Simulation summary

At the PBEsol+DMFT level, Mg<sub>2</sub>MnCoNi<sub>4</sub>N<sub>2</sub> (space group I4/mmm, #139) (remark: not the ground state) shows a maximum long-time d-shell magnetic moment in the paramagnetic phase of 3.106 Bohr magnetons and a largest instantaneous d-shell magnetic moment of 3.328 Bohr magnetons. According to PBEsol+DMFT, a neutral Pd-on-Ag antisite in PdAg2F6 (space group P-31m) (27-atom cell) has a maximum long-time d-shell magnetic moment in the paramagnetic phase of 1.845 Bohr magnetons and a largest instantaneous d-shell magnetic moment of 1.890 Bohr magnetons. According to PBEsol+DMFT, a sulfur dopant on a selenium site in MnHgC<sub>4</sub>N<sub>4</sub>Se<sub>4</sub> (space group P1, #1) (1 in 8) has a maximum long-time d-shell magnetic moment in the paramagnetic phase of 4.708 Bohr magnetons and a largest instantaneous d-shell magnetic moment of 4.740 Bohr magnetons. According to PBEsol+DMFT, a neutral vacant zinc site in MnAgZn (space group P4/nmm, #129) (24-atom cell) has a maximum long-time d-shell magnetic moment in the paramagnetic phase of 3.181 Bohr magnetons and a largest instantaneous d-shell magnetic moment of 3.411 Bohr magnetons. At the PBEsol+DMFT level, TiNbO<sub>4</sub>(110) surface (space group I4<sub>1</sub>md, #109) (4.7 Å film) shows a maximum long-time d-shell magnetic moment in the paramagnetic phase of 0.431 Bohr magnetons, a largest instantaneous d-shell magnetic moment of 1.477 Bohr magnetons and a mass enhancement m*/m of 1.623. At the PBEsol+DMFT level, Fe<sub>3</sub>Sn (space group P6<sub>3</sub>/mmc, #194) shows a maximum long-time d-shell magnetic moment in the paramagnetic phase of 1.646 Bohr magnetons and a largest instantaneous d-shell magnetic moment of 2.249 Bohr magnetons. According to PBEsol+DMFT, H<sub>4</sub>FeO<sub>2</sub>Br<sub>2</sub> (space group C2/m, #12) has a maximum long-time d-shell magnetic moment in the paramagnetic phase of 3.870 Bohr magnetons and a largest instantaneous d-shell magnetic moment of 3.887 Bohr magnetons. According to PBEsol+DMFT, TaMn<sub>4</sub>Al<sub>3</sub> (space group P4/mmm, #123) has a maximum long-time d-shell magnetic moment in the paramagnetic phase of 2.567 Bohr magnetons and a largest instantaneous d-shell magnetic moment of 2.954 Bohr magnetons. At the PBEsol+DMFT level, V<sub>2</sub>Pd<sub>9</sub>Bi (space group P4/mmm, #123) shows a maximum long-time d-shell magnetic moment in the paramagnetic phase of 1.940 Bohr magnetons and a largest instantaneous d-shell magnetic moment of 2.544 Bohr magnetons. According to PBEsol+DMFT, the (010) surface of Sc3FeC4 (space group Immm) (4.3 Å film) has a maximum long-time d-shell magnetic moment in the paramagnetic phase of 0.232 Bohr magnetons, a largest instantaneous d-shell magnetic moment of 1.752 Bohr magnetons and a mass enhancement m*/m of 1.118. According to PBEsol+DMFT, a neutral Ba vacancy in Ba2La2NiTe2O12 (space group R-3) (38-atom cell) has a maximum long-time d-shell magnetic moment in the paramagnetic phase of 1.722 Bohr magnetons and a largest instantaneous d-shell magnetic moment of 1.804 Bohr magnetons. According to PBEsol+DMFT, CrPt<sub>3</sub> (space group I4/mmm, #139) has a maximum long-time d-shell magnetic moment in the paramagnetic phase of 3.126 Bohr magnetons and a largest instantaneous d-shell magnetic moment of 3.486 Bohr magnetons. At the PBEsol+DMFT level, PdSeI2 (space group P21/m) shows a maximum long-time d-shell magnetic moment in the paramagnetic phase of 0.020 Bohr magnetons, a largest instantaneous d-shell magnetic moment of 0.796 Bohr magnetons and a mass enhancement m*/m of 1.019. According to PBEsol+DMFT, a ruthenium dopant on a cobalt site in Co<sub>2</sub>FeSi (space group Fm-3m, #225) (1 in 16) has a maximum long-time d-shell magnetic moment in the paramagnetic phase of 2.497 Bohr magnetons and a largest instantaneous d-shell magnetic moment of 2.711 Bohr magnetons. According to PBEsol+DMFT, a fluorine dopant on an oxygen site in RuLaBa2O6 (space group No. 148) (1 in 18) (remark: not the ground state) has a maximum long-time d-shell magnetic moment in the paramagnetic phase of 2.467 Bohr magnetons and a largest instantaneous d-shell magnetic moment of 2.762 Bohr magnetons. At the PBEsol+DMFT level, the (001) surface of NiGe (nickel germanide) (space group P4/nmm, #129) (14.4 Å film) shows a maximum long-time d-shell magnetic moment in the paramagnetic phase of 0.057 Bohr magnetons, a largest instantaneous d-shell magnetic moment of 0.990 Bohr magnetons and a mass enhancement m*/m of 1.138. At the PBEsol+DMFT level, MnIr3 (space group Pm-3m) shows a maximum long-time d-shell magnetic moment in the paramagnetic phase of 1.989 Bohr magnetons, a largest instantaneous d-shell magnetic moment of 2.753 Bohr magnetons and a mass enhancement m*/m of 2.897. At the PBEsol+DMFT level, a neutral hafnium-on-iron antisite in Hf<sub>3</sub>Ru<sub>4</sub>Fe (space group P4/mmm, #123) (32-atom cell) shows a maximum long-time d-shell magnetic moment in the paramagnetic phase of 2.945 Bohr magnetons and a largest instantaneous d-shell magnetic moment of 3.101 Bohr magnetons. According to PBEsol+DMFT, a (10-11) film of Fe3AlGe (about 8 Å thick (on the ordered crystal's own axes)) has a maximum long-time d-shell magnetic moment in the paramagnetic phase of 1.910 Bohr magnetons and a largest instantaneous d-shell magnetic moment of 2.362 Bohr magnetons. According to PBEsol+DMFT, a neutral vacant tantalum site (site 2 of 5) in Ta<sub>5</sub>VCN<sub>5</sub> (space group P3m1, #156) (48-atom cell) has a maximum long-time d-shell magnetic moment in the paramagnetic phase of 0.096 Bohr magnetons and a largest instantaneous d-shell magnetic moment of 1.696 Bohr magnetons. At the PBEsol+DMFT level, ZrTi<sub>4</sub>Fe<sub>5</sub>(110) surface (space group P4/mmm, #123) (4.2 Å film) shows a maximum long-time d-shell magnetic moment in the paramagnetic phase of 0.746 Bohr magnetons, a largest instantaneous d-shell magnetic moment of 1.920 Bohr magnetons and a mass enhancement m*/m of 1.689. At the PBEsol+DMFT level, MnNi<sub>2</sub>Al<sub>4</sub> (space group R-3m, #166) shows a maximum long-time d-shell magnetic moment in the paramagnetic phase of 2.275 Bohr magnetons and a largest instantaneous d-shell magnetic moment of 2.755 Bohr magnetons. At the PBEsol+DMFT level, a copper dopant on a manganese site in MnRh<sub>2</sub>S<sub>4</sub> (space group I4<sub>1</sub>/amd, #141) (1 in 4) shows a maximum long-time d-shell magnetic moment in the paramagnetic phase of 4.663 Bohr magnetons and a largest instantaneous d-shell magnetic moment of 4.703 Bohr magnetons. According to PBEsol+DMFT, Sc<sub>2</sub>TiMnSi<sub>2</sub>(001) surface (space group P-4m2, #115) (21.1 Å film) has a maximum long-time d-shell magnetic moment in the paramagnetic phase of 1.113 Bohr magnetons, a largest instantaneous d-shell magnetic moment of 2.258 Bohr magnetons and a mass enhancement m*/m of 1.580.